Computed values

chalcopyrite BeGeN₂, carriers: holes / PBEsol, with HSE06's band energies / μh (best axis, full matrix elements) 140 cm²/Vs / hole mobility perpendicular to the c axis in a tetragonal, trigonal or hexagonal crystal 140 cm²/Vs / c-axis hole mobility (tetragonal, trigonal or hexagonal crystal) 120 cm²/Vs / weighted hole mobility μ(m*_DOS/me)^(3/2) 310 cm²/Vs / momentum scattering time of holes 65 fs / p-type Seebeck coefficient magnitude predicted by that model for 10¹⁸ carriers/cm³ 540 μV/K
half-Heusler AsCoZr, carriers: holes / PBEsol, with HSE06's band energies / μh (best axis, full matrix elements) 74 cm²/Vs / weighted hole mobility μ(m*_DOS/me)^(3/2) 410 cm²/Vs / momentum scattering time of holes 52 fs / p-type Seebeck coefficient magnitude predicted by that model for 10¹⁸ carriers/cm³ 600 μV/K / percentage of hole resistivity due to acoustic phonon scattering (rounded to the nearest 5%) 5 % / density of states effective mass m*d of holes from HSE06 bands 3.12 m0